Calculated properties

Within RPBE on r2SCAN geometries, the recoil ejection of MoCl from the surface of initially bare Mo(100), then modified (added Cl: 2.5 per nm²) (kick along the outward normal to the group MoCl as a whole with ligands that it shared with its neighbours, which has 9 Mo-Mo and 1 Cl-Mo bonds to the surface and whose Mo lies 2.12 Å below the highest atom, 0.79 nm² cell at 0 K) (remark: the same calculation in r2SCAN missed its lab check on differences between elements' cohesive energies) is found to have a single-point removal energy of neutral MoCl with no geometry optimization of 6.87 eV.
Within transition-state theory on rev-vdW-DF2//r2SCAN+rVV10, the etch step (*Si)2(*SiH)SiH + HCl(g) → (*Si)2SiHCl + *SiH2 (HCl breaking the Si-Si dimer bond; biaxially strained by +2%) on (2×1)-reconstructed Si(100) surface with each dimer atom capped by a single H (A_cell = 1.23 nm²) (remark: r2SCAN+rVV10 missed its lab check on barriers) is found to have a log10 of the forward rate constant (s⁻¹) at 25 °C, starting from the adsorbed reactant of -8.4 and a log10 of the forward rate constant (s⁻¹) at 250 °C, starting from the adsorbed reactant of 0.3.
adsorbed Zn(C2H5)2Cl on W(110) was studied in rev-vdW-DF2 (remark: a bond is so stretched that an adsorbate may be little more than its pieces; some starts fell apart, so it may be short-lived), where its net adsorbate charge (Bader partitioning of the electron density) equals -0.48 e, its work-function difference between the surface with and without the adsorbate, one adsorbate per 1.14 nm² equals -0.87 eV and its upper end of the adsorbate's harmonic vibrational spectrum equals 3012 cm⁻¹.
An F atom (in C5HF6O2; bonded to C; F-C 1.33 Å; one of 2 alike) of reacted hexafluoroacetylacetone (enol) (split into C5HF6O2 (on Hf) and H (on O)) on bare (-111) surface of monoclinic HfO2 (0.76 nm⁻² coverage) was studied in PBEsol ΔSCF on r2SCAN+rVV10 geometries (remark: not checked against measurements; other products may be lower), where its core-level F 1s binding-energy shift relative to F bonded to C in gaseous Hhfac, a mean over 3 such atoms equals -0.56 eV.
Hf(N(CH3)2)2Cp adsorbed on Hf/N-terminated HfN(100) was studied in RPBE//rev-vdW-DF2 (remark: the same calculation in rev-vdW-DF2 missed its lab check), where its E_f (vs. Hf(s), CH4(g), NH3(g), H2(g)) equals 9.22 eV.
Within r2SCAN+rVV10, the reaction O-AlMe(OiPr)* + OH → O-Al(OiPr)(CH2)* + H2O (hydrogen abstraction by a radical; following O-H* + AlMe2(OiPr) → O-AlMe(OiPr)* + CH4; the grafted Al is bonded to one O and one OH of the surface) on (101) surface of α-cristobalite SiO2 with 4.9 Q³ silanols per nm² (A_cell = 1.63 nm²) (remark: not checked against measurements) is found to have an energy of reaction ΔEr (reactants and products both separated) of -0.80 eV, a pre-desorption reaction energy E_rxn (vs. separated reactants) of -1.77 eV and an energy required to desorb the gaseous product of 0.97 eV.
Within PBEsol on r2SCAN geometries, vacancy-mediated migration of Sn in RhAl [Pm-3m] (Sn substituting for Rh together with an Rh vacancy as the initial state, whose lowest-energy solute-vacancy complex places Sn on an Al site) (remark: the same calculation in r2SCAN missed its lab check; may not be converged with the cell's size; an upper bound) is found to have an Ea for diffusion at constant cv of 3.05 eV.
Within HISS, Al on Zr's site next to interstitial H in HfZrO4 [Pc] (net spin 1 μB at charge -1 and 0 μB at charge -2, in a metastable form at charge -1) (remark: one charge is never the lowest (negative U); such barriers missed their lab check, and real ones can be far lower) is found to have a classical barrier for electron capture at charge state -1 (configuration-coordinate diagram) of 0.09 eV and a Marcus barrier for electron capture in charge state -1 of 0.13 eV.
Within DD-r2SCAN, the (Cd_Ga–Cd_Ga) defect complex in wurtzite GaN (most stable geometry for each charge state) (remark: the spin is unsure; not checked against measurements) is found to have a (1+/0) donor level above the valence band of 0.32 eV, a dε(+1/0)/dP, referenced to the VBM of -4 meV/GPa and a pressure derivative of the (+1/0) level depth below the conduction-band minimum of 42 meV/GPa.
Within RPBE, P on Se's site in 2H-WSe2 [P63/mmc] (2H polytype, at the measured lattice, charge 0, C3v symmetry, local vibrational mode: the highest of 2, 2-fold degenerate) is found to have an ω_harm of 354 cm⁻¹.
Within LAK on r2SCAN geometries, an O atom (bonded to 1 In, 2 Ga and 1 Zn at 1.84 to 2.62 Å) in a-InGaZnO (In:Ga:Zn = 3:2:1) (defect-free quenched configuration #3) (remark: such values missed their lab check; a learned potential made the glass; the sign means little, as η is near 1) is found to have a C_Q(¹⁷O) of 2.57 MHz.
A Zn atom (bonded to 5 O; to 4 O without the defect; 2.95 Å from the defect) at an O vacancy holding two H (charge +2; as one H on metal and a hydroxyl; the missing O was bonded to 1 Ga and 3 Zn; nearest metals Ga at 1.7 Å, Zn at 2.1 Å, Zn at 2.1 Å, Zn at 2.3 Å and Zn at 3.4 Å) in amorphous gallium zinc oxide with an atomic Ga:Zn ratio of 1:5 was studied in HSE06 on r2SCAN geometries (remark: such values missed their lab check; a learned potential made the glass), where its ⁶⁷Zn quadrupole coupling constant (C_Q) equals 22.7 MHz.